Within ωB97M(2) with measured sublimation enthalpies, iridium deposition via IrF6(g) + 3 H2(g) → Ir(s) + 6 HF(g) (remark: the same calculation in ωB97M-V missed its lab check) is found to have an enthalpy of reaction at 298 K of -7.06 eV.
Within ωB97M-V with measured sublimation enthalpies, the reaction RhF6(g) + 3/2 CH3OH(g) → Rh(s) + 3/2 CO(g) + 6 HF(g) (remark: this method missed its lab check) is found to have an enthalpy of reaction at 298 K of -8.99 eV.